Simulation summary

HSE06, on r²SCAN's cells predicts that Cu₃AsO₄ (#121) has a HSE06 gap's slope with pressure of -1.7 meV per GPa and a HSE06 gap's slope with the logarithm of the volume of 0.20 eV.
r²SCAN gives Nb₃C₂N (#194) a shear modulus of 179 GPa and a Young's modulus of 450 GPa.